According to rev-vdW-DF2//r²SCAN+rVV10, the reaction O-H* + TiI4 → O-TiI3* + HI on SiOCH, modeled as methylated amorphous SiO2 with 2.8 Si-CH3 and 1.4 OH per nm² (1.45 nm² cell) (remark: not checked against measurements; one patch of a glass that a learned potential made; the slab may have a lower form) has a ΔE_rxn (separated reactants → adsorbed products) of -0.62 eV, a reaction energy to the fully separated products, referenced to the separated reactants of -0.43 eV and an E_des of the gaseous product of 0.19 eV.
According to r²SCAN, the Be interstitial in germanium (in the lowest form on its migration path) (remark: this method missed its lab check) has a minimum eigenvalue of the elastic dipole tensor P(q = +2), electron chemical potential at the VBM (positive for a defect that expands the host) of 4.6 eV, an intermediate principal value of the elastic dipole tensor (positive = expansive) for charge state +2, Fermi level at the VBM of 4.6 eV and a largest principal elastic dipole component, q = +2, Fermi level referenced to and set at the VBM (positive sign for lattice dilation) of 7.9 eV.
At the r²SCAN ΔSCF on r²SCAN+rVV10 geometries level, an F atom (bonded to In of the surface) of reacted XeF2 (split into Xe (with no bond to the surface), F (on P) and F (on In)) on clean (110)-oriented InP surface (coverage 0.68 per nm²) (remark: its lab check passed, but had no case like this; other products may be lower) shows a F 1s core-electron binding energy (CEBE) from the adsorbate-free substrate's vacuum level on a scale anchored to one measured line of 687.49 eV.
At the LAK on r²SCAN geometries level, an O atom (bonded to 2 In and 1 Ga; 3.04 Å from the defect) at interstitial H (charge -1; as a hydroxyl; nearest metals Ga at 2.4 Å, Ga at 2.5 Å, In at 2.6 Å, Zn at 3.0 Å and In at 3.1 Å) in amorphous indium gallium zinc oxide with an atomic ratio of In:Ga:Zn = 5:1:3 (remark: such values missed their lab check; a learned potential made the glass; it may ionize in a larger cell; metals trap two of the electrons, and in HSE06 such forms are almost never as stable as charge +1; includes a lasting rearrangement of the glass) shows a ¹⁷O NMR quadrupolar coupling parameter C_Q of 5.03 MHz.